Calculated properties

2H-aluminum nitride, Au replacing Al, charge +2, spin 1, about C3v symmetry, nucleus: Al with 4 N at 1.86 to 1.89 Å, 1.89 Å from the atom with the most spin, mean of 6 alike / HSE06 (remark: the isotropic part lacks core polarization) / smallest-magnitude principal component of A(²⁷Al) -4.33 MHz / intermediate-magnitude principal value of the ²⁷Al hyperfine tensor -6.69 MHz / aluminum-27 A-tensor principal value with the largest magnitude -6.88 MHz
hexagonal La2O3 (P-3m1), Al on La's site next to Y on La's site, charge -1, spin 1/2, about Cs symmetry, nucleus: Al with 4 O at 1.78 to 1.82 Å, 1 Y at 3.19 Å and 2 La at 3.24 Å, part of the defect, 3.19 Å from the atom with the most spin / HSE06 (remark: the isotropic part lacks core polarization) / smallest-magnitude principal component of A(²⁷Al) 16.3 MHz / intermediate-magnitude principal value of the ²⁷Al hyperfine tensor 16.5 MHz / aluminum-27 A-tensor principal value with the largest magnitude 17.7 MHz
corundum (alumina), Ag replacing Al, charge 0, spin 1, about C3 symmetry, nucleus: Al with 6 O at 1.86 to 1.99 Å, 2.72 Å from the atom with the most spin / HSE06 (remark: the isotropic part lacks core polarization) / smallest-magnitude principal component of A(²⁷Al) -3.79 MHz / intermediate-magnitude principal value of the ²⁷Al hyperfine tensor -5.18 MHz / aluminum-27 A-tensor principal value with the largest magnitude -5.18 MHz